| Compound | System | Theory | Remark | Result |
|---|---|---|---|---|
| bare β-Si3N4 (0001) surface | C atom (in C2H5; bonded to 3 H and C) of reacted ZnEt2 (split into C2H5Zn (on N and Si) and C2H5 (on Si)), adsorbed at an areal density of 0.67/nm² | r²SCAN ΔSCF on r²SCAN+rVV10 geometries | its lab check passed, but had no case like this; the surface is metastable, as it has a lower form; other products may be lower | EB(C 1s) (adsorbate-free surface E_vac = 0, calibrated to one experimental line) 289.78 eV |
| clean (001)-oriented C54 TiSi2 surface | C atom (in C4F5; bonded to 2 C, and to Ti of the surface) of reacted octafluorocyclobutane (split into F (on Ti), C4F5 (on Ti) and 2 × F (on Si and Ti)), adsorbed at an areal density of 0.64/nm² | PBEsol ΔSCF on r²SCAN+rVV10 geometries | its lab check passed, but had no case like this; the thin slab distorts; the surface is metastable, as it has a lower form; other products may be lower | BE(C 1s) relative to the Fermi edge with single-line experimental calibration 283.54 eV |
| hydroxylated monoclinic HfO2(-111) surface (2.3 terminal OH/nm², 2.3 bridging OH/nm²) | C atom (in C5H7O2; bonded to 3 H and C; one of 2 alike) of reacted acetylacetone (enol) (split into C5H7O2 (on Hf) and H (on O)), adsorbed at an areal density of 0.76/nm² | HSE06 ΔSCF on r²SCAN+rVV10 geometries | its lab check passed, but had no case like this; other products may be lower | EB(C 1s) (adsorbate-free surface E_vac = 0, calibrated to one experimental line) 290.42 eV |
| α-cristobalite SiO2(101) with 4.9 single silanols per nm² | C atom (bonded to 3 H and C; one of 4 alike) of intact adsorbed Hf(OEt)4, coverage 0.61 per nm² | HSE06 ΔSCF on r²SCAN+rVV10 geometries | its lab check passed, but had no case like this; at best metastable, as a reacted form is lower | EB(C 1s) (adsorbate-free surface E_vac = 0, calibrated to one experimental line) 290.12 eV |
| clean a-InGaZnO4 slab | C atom (bonded to 4 C) of intact adsorbed dicobalt hexacarbonyl tert-butylacetylene, adsorbed at an areal density of 0.86/nm² | r²SCAN ΔSCF on r²SCAN+rVV10 geometries | its lab check passed, but had no case like this; one small patch, and a learned potential made the glass | EB(C 1s) (adsorbate-free surface E_vac = 0, calibrated to one experimental line) 290.96 eV |
| Si(100)-(2×1), with one OH and one H on each dimer, and every OH on the same side of the row | C atom (in CHF2; bonded to H and 2 F, and to O of the surface) of reacted CF2 (turned into CHF2 (with H from the slab, on O)), coverage 0.85 per nm² | PBEsol ΔSCF on r²SCAN+rVV10 geometries | other products may be lower; less sure, as electrons probably drifted into a level that the hole pulls down | EB(C 1s) (adsorbate-free surface E_vac = 0, calibrated to one experimental line) 295.14 eV |
| bare α-Al2O3(0001) | C atom (bonded to 2 H and 2 C; one of 2 alike) of intact adsorbed Ru(EtCp)2, coverage 0.73 per nm² | HSE06 ΔSCF on r²SCAN+rVV10 geometries | its lab check passed, but had no case like this | EB(C 1s) (adsorbate-free surface E_vac = 0, calibrated to one experimental line) 290.44 eV |
| pristine molybdenum (110) substrate | C atom (bonded to 3 H and Si; one of 3 alike) of intact adsorbed SiMe3(OMe), adsorbed at an areal density of 0.89/nm² | RPBE ΔSCF on r²SCAN+rVV10 geometries | its lab check passed, but had no case like this; the hole is probably overscreened in this small cell; a charge-transfer final state, so the main line may lie higher | BE(C 1s) relative to the Fermi edge with single-line experimental calibration 285.35 eV |
| O-precovered Ru(0001) (0.25 ML, hcp sites, 2×2) | C atom (bonded to H, 2 C and Mg, and to Ru of the surface) of intact adsorbed MgCp2, adsorbed at an areal density of 0.99/nm² | RPBE ΔSCF on r²SCAN+rVV10 geometries | its lab check passed, but had no case like this; partly dissociated, with a bond stretched by over 18% | BE(C 1s) relative to the Fermi edge with single-line experimental calibration 283.90 eV |
| clean (10-10) surface of wurtzite ZnO | C atom (in C4H12HfN2; bonded to 3 H and N; C-N 1.46 Å) of the adsorbed product of the step Hf(NMe2)3* → Hf(NMe2)2* + NMe2* (earlier: Hf(NMe2)4 dissociates at its bond to NMe2), adsorbed at an areal density of 0.75/nm² | r²SCAN ΔSCF on r²SCAN+rVV10 geometries | its lab check passed, but had no case like this; the product may have lower forms | EB(C 1s) (adsorbate-free surface E_vac = 0, calibrated to one experimental line) 291.15 eV |
| bare Pnma-NiSi(010) (shortest cell edge along b) | C atom (bonded to 2 C and O, and to Si of the surface) of intact adsorbed acetylacetone (enol), adsorbed at an areal density of 0.89/nm² | PBEsol ΔSCF on r²SCAN+rVV10 geometries | its lab check passed, but had no case like this; the thin slab distorts; the surface is metastable, as it has a lower form | BE(C 1s) relative to the Fermi edge with single-line experimental calibration 286.16 eV |
| gaseous dimethoxydimethylsilane (SiMe2(OMe)2) | C atom (bonded to 3 H and O; one of 2 alike), isolated molecule | r²SCAN ΔSCF on r²SCAN+rVV10 geometries | - | vacuum-referenced C 1s core-level binding energy calibrated against one experimental peak 292.16 eV; C 1s XPS peak shift in binding energy, referenced to C with 4 bonded H neighbours in CH4 vapour 1.32 eV; C 1s binding-energy shift excluding final-state relaxation, relative to C coordinated to 4 H in gaseous CH4 1.76 eV; final-state relaxation contribution to the C 1s chemical shift from carbon bonded to 4 hydrogen atoms in the free CH4 molecule -0.44 eV |
| pristine rhodium (111) substrate | C atom (bonded to 3 H and C; C-C 1.50 Å) of intact adsorbed acetylacetone (enol), adsorbed at an areal density of 1.01/nm² | r²SCAN ΔSCF on r²SCAN+rVV10 geometries | its lab check passed, but had no case like this | BE(C 1s) relative to the Fermi edge with single-line experimental calibration 284.51 eV |
| 0.25 ML O(fcc)/Ir(111)-(2×2) | C atom (bonded to 3 H and N; one of 8 alike) of intact adsorbed Zr(NMe2)4, adsorbed at an areal density of 0.98/nm² | RPBE ΔSCF on r²SCAN+rVV10 geometries | its lab check passed, but had no case like this | BE(C 1s) relative to the Fermi edge with single-line experimental calibration 284.45 eV |
| clean (110)-oriented RuAl surface | C atom (bonded to 2 H, N and C; one of 2 alike) of intact adsorbed HNEt2, adsorbed at an areal density of 1.00/nm² | r²SCAN ΔSCF on r²SCAN+rVV10 geometries | its lab check passed, but had no case like this; the hole is probably overscreened in this small cell | BE(C 1s) relative to the Fermi edge with single-line experimental calibration 286.22 eV |
| clean (100)-oriented TiN surface | C atom (bonded to 2 H, C and Si) of intact adsorbed Si(nPr)Cl3, adsorbed at an areal density of 0.86/nm² | r²SCAN ΔSCF on r²SCAN+rVV10 geometries | its lab check passed, but had no case like this; at best metastable, as a reacted form is lower; a bond of the surface opens; the hole is probably overscreened in this small cell | BE(C 1s) relative to the Fermi edge with single-line experimental calibration 285.12 eV |